DFT results

r2SCAN gives Pt at the Ni position in NiFe (No. 194) (1 out of 18) a DOS near E_F (about ±0.4 eV) of 0.905 states/eV per atom, a spin polarization P close to the Fermi level of -67.25 % and a maximum local spin moment of 2.918 μB. PBEsol predicts that Hf4AlC2Se (No. 187) has a DOS near E_F (about ±0.4 eV) of 0.244 states/eV per atom. r2SCAN gives Fe at the Cu position in CoCuSn4 (No. 123) (1 out of 4) a DOS near E_F (about ±0.4 eV) of 0.460 states/eV per atom. EV93 gives In3PSb2 (P-3m1) a DOS near E_F (about ±0.4 eV) of 0.470 states/eV per atom. LDA predicts that a neutral vacancy on the Ga sublattice (site 1 of 2) in SrPd2Ga (No. 166) (48 atoms/cell) has a DOS near E_F (about ±0.4 eV) of 0.408 states/eV per atom. LDA gives Mn substituting for Hf (14-fold site) in Hf3GaC (Cmcm) (16.7% Mn) a DOS near E_F (about ±0.4 eV) of 0.623 states/eV per atom, a spin polarization P close to the Fermi level of -13.23 %, a total spin moment per cell of 1.881 μB and a maximum local spin moment of 2.090 μB. r2SCAN predicts that Nb at the Si position in A15 Mo3Si (doped with 12.5% niobium) has a DOS near E_F (about ±0.4 eV) of 0.524 states/eV per atom. vdW-DF3-opt2 predicts that Cu2ZnO3 (No. 59) has a DOS near E_F (about ±0.4 eV) of 0.334 states/eV per atom. MS-PBEl gives Co2Se3 (R-3c) a DOS near E_F (about ±0.4 eV) of 0.359 states/eV per atom. PBEsol predicts that a neutral Ca antisite on the Co site in Ca2CoNi3P4 (No. 115) (40 atoms/cell) has a DOS near E_F (about ±0.4 eV) of 0.475 states/eV per atom, a spin polarization P close to the Fermi level of -4.49 % and a maximum local spin moment of 0.562 μB. HSEsol gives a neutral Ca interstitial in Ca2Pt4Ga3Al (No. 115) (30 atoms/cell) a DOS near E_F (about ±0.4 eV) of 0.317 states/eV per atom. r2SCAN gives fluorite-type PtAl2 (No. 225) a DOS near E_F (about ±0.4 eV) of 0.378 states/eV per atom. MS-B86bl predicts that Hf at the Nb position in Sc2NbSi2 (No. 127) (1 out of 6) has a DOS near E_F (about ±0.4 eV) of 0.798 states/eV per atom. PBEsol predicts that TiNb10 (No. 12) has a DOS near E_F (about ±0.4 eV) of 1.445 states/eV per atom, a Voigt–Reuss–Hill shear modulus of 25.84 GPa, a polycrystalline Young's modulus (Hill) of 73.87 GPa, a ν_VRH of 0.429, a longitudinal acoustic velocity (polycrystalline average) of 4.968 km s⁻¹ and a v_t (polycrystal) of 1.747 km s⁻¹. mBEEF predicts that Ta2Cr3Mn (Cmmm) has a DOS near E_F (about ±0.4 eV) of 0.725 states/eV per atom. HSE06 gives Nb at the Ti position (next to 6 Ge, 4 Si, 2 Ti and 2 W) in Ti3WGe4Si4 (No. 3) (1 out of 6) a DOS near E_F (about ±0.4 eV) of 0.314 states/eV per atom.